Calculated properties

At the r2SCAN ΔSCF on r2SCAN+rVV10 geometries level, a surface Hf atom (bonded to 6 O, and to N of the adsorbate; 1.7 Å below the adsorbate-free surface's top heavy atom; one of 2 alike) beside the adsorbed product of the step O-Hf(NEtMe)3* → O-Hf(NEtMe)(NMeCHMe)* + HNEtMe (earlier: Hf(NEtMe)4 binds at O-H and loses NEtMe as HNEtMe) on hydroxyl-covered monoclinic HfO2(-111) with OH densities of 2.3 nm⁻² (terminal) and 2.3 nm⁻² (bridging) (adsorbed at a surface density of 0.76 × 10¹⁴ per cm²) (remark: its lab check passed, but had no case like this; its calibration, in a metal, may not carry over; the product may have lower forms; less sure, as electrons probably drifted into a level that the hole pulls down; less sure for a transition metal in a compound) shows a Hf 4f7/2 binding energy (referenced to the vacuum level of the adsorbate-free surface, calibrated to one measured line) of 21.17 eV.